Formula & Case & Theory & Remark & ε∞ (mean) \\
\hline
aluminum and silicon co-doped monoclinic HfO2 (P21/c) on 6.25% and 3.12% of cation sites respectively, with 1.56% of O sites vacant for charge compensation & stress-free, one quasi-random Hf29Al2SiO63 cell & r²SCAN & not checked against measurements & 4.39 \\
tetragonal (P42/nmc) ZrO2:La with La at a cation-site fraction of 6.25% and compensating V_O at an O-site fraction of 1.56% & clamped to the polar phase's (111) plane at -3% biaxial strain, in its own lowest orientation, one quasi-random Zr30La2O63 cell & LDA & not checked against measurements & 5.50 \\
Sn-substituted Pca2₁ Hf0.5Zr0.5O2, 6.25% of cation sites & stress-free, one quasi-random Hf15Zr15Sn2O64 cell & HSE06 & not checked against measurements & 4.53 \\
Sc/F co-substituted polar orthorhombic HfO2, Sc at 3.12% of the cation sublattice and F at 1.56% of the anion sublattice & stress-free, one quasi-random Hf31ScO63F cell & r²SCAN & not checked against measurements & 4.67 \\